Calculated properties

compound, symmetry, system, method, remark, result, observed
chalcopyrite InLiSe₂, "I4̄2d, no. 122", "neutral selenium-on-lithium antisite defect, 32-site supercell", SCAN, -, net spin moment of the cell 1 μB; largest spin moment on one atom 0.370 μB, -
Sb₂Se₃, "Pnma, no. 62", "nanosheet, thickness 1 layer", PBE+D3(BJ), -, cleavage energy 0.5 J/m², -
2H-SiC, P63mc, "neutral Si-on-C antisite, 48-atom cell, Si-rich", DFT-PBEsol, -, formation energy 3.5 eV, -
PtSnS₄, "P2/m, no. 10", "nanosheet, 2-layer", PET-MAD-S 1.6+D3(BJ) (machine-learned potential), -, cleavage energy 0.4 J/m², -
WSSe, "R3m, no. 160", "nanosheet, 2-layer", RPBE, doubtful, ionization potential 4.2 eV, -
Al₅BN₆, "P6̄2m, no. 189", -, vdW-DF-C09, doubtful: it includes the strain energy of another functional's geometry, formation energy -1.1 eV per atom, -
(110) TiGeSi surface, "F222, no. 22", d_slab = 4.3 Å, DFT-PBE, doubtful, density of states within about 0.2 eV of the Fermi level 0.472 states/eV per atom, -
(112̄0) B₂NP surface, "R3m, no. 160", d_slab = 8.6 Å, HSE06@PBE, -, ionization potential 5.2 eV, -
Pb₃SnS₄, "Cmmm, no. 65", "neutral sulfur vacancy (next to 4 Pb and 2 Sn), 32-atom cell, chemical potentials of the pure elements", optB88-vdW, -, formation energy 2.4 eV, -
Ti₂TaBa₃O₉, "P3̄m1, no. 164", "neutral oxygen vacancy (next to 1 Ta and 1 Ti), 30-site supercell", DFT-PBE, -, mean outward shift of the defect site's first shell of neighbours 0.120 Å; largest shift of a host atom 0.131 Å, -
LaYNb2O8, C2, -, DFT-PBEsol, -, mean electron effective mass 1.25 electron masses, -
AlZn₂Mn₃, "P4/mmm, no. 123", -, MACE-MPA-0 (machine-learned potential), without LO-TO splitting, highest zone-center phonon frequency 299 cm⁻¹, -
(010) SiO₂ surface, "Pna2₁, no. 33", d_slab = 7.1 Å, DFT-PBE, -, surface energy 1.9 J/m², SiO2 (phase not stated): mean surface energy = 0.3 J/m²
NbPS, "Immm, no. 71", "neutral sulfur-on-niobium antisite defect, 30-atom cell, chemical potentials of the pure elements", DFT-PBE, -, formation energy 4.3 eV, -
GaInSTe, "C2, no. 5", -, DFT-PBE, -, lattice constant a 10.66 Å; lattice constant b 8.480 Å; lattice constant c 6.605 Å; density 4.799 g/cm³; mean distance to the nearest neighbour 2.622 Å; β of the conventional cell 127.1 °, -
(101) In₂CdSe₄ surface, "I4̄2m, no. 121", d_slab = 15.9 Å, optB86b-vdW, -, ionization potential 5.9 eV, -
MoWN₂, "P6₃/mmc, no. 194", "neutral hydrogen interstitial, 32-atom cell, chemical potentials of the pure elements", PET-MAD-S 1.6 (machine-learned potential), -, formation energy 1.7 eV, -
ZrHfN₂, "P6̄m2, no. 187", -, DFT-PBEsol, -, formation energy -1.9 eV per atom, -
Co₄YB, "P6/mmm, no. 191", "hafnium incorporated on the yttrium sublattice (20-fold site), substitution level 1/6", PET-OMat-S (machine-learned potential), -, substitution energy -0.2 eV, -
In3GaSe4, P3m1, "Si substituting for Ga, 1 in 4", PBE+D3(BJ), -, lattice constant a 3.975 Å; lattice constant c 16.56 Å; mean distance from the doped site to its 4 nearest neighbours 2.446 Å; change in volume per atom -0.179 %, -
SnZrS₄, "P2/m, no. 10", "nanosheet, 2-layer", DFT-HSE06, -, calculated smallest direct gap 1.787 eV, -
TiCdPAs, "R3m, no. 160", "neutral arsenic-on-phosphorus antisite defect, 32-atom supercell, +1% in-plane biaxial strain, (0001)-oriented in the ordered crystal's frame", DFT-PBEsol, -, mean outward shift of the defect site's first shell of neighbours 0.081 Å; largest shift of a host atom 0.102 Å, -
silver subfluoride (Ag₂F), "P3̄m1, no. 164", "sodium incorporated on the silver sublattice, x_Na = 5.56%", DFT-r2SCAN, "doubtful: the k-mesh, or the interpolation on it, may be too coarse", density of states within about 0.4 eV of the Fermi level 0.106 states/eV per atom, -
(001) Cu₃Co₂ surface, "Immm, no. 71", d_slab = 18.4 Å, DFT-PBEsol, -, density of states within about 0.2 eV of the Fermi level 0.998 states/eV per atom; spin polarisation near the Fermi level -66.12 %; largest spin moment on one atom 1.698 μB, -